First-principles data

| formula | symmetry | method | result |
|---|---|---|---|
| Pd4Si | Fdd2 | r²SCAN | elastic constant C11 184 GPa; elastic constant C12 182 GPa; elastic constant C13 127 GPa; elastic constant C22 206 GPa; elastic constant C23 142 GPa; elastic constant C33 177 GPa |
| KCeVS4 | P21/m | r2SCAN+rVV10 | site-resolved magnetic moment (Ce) 0.96 Bohr magnetons; site-resolved magnetic moment (V) 0.89 Bohr magnetons |